Computed values

CdZr₅ in Cmmm, #65
functional: PET-OMat-S (machine-learned potential)
formation enthalpy: -0.04 eV atom⁻¹

C₄S₆ in P2₁/c, #14
functional: BEEF-vdW
remark: doubtful: it relaxed to a cell whose proportions differ from the given one's by over 8%
formation enthalpy: 0.18 eV atom⁻¹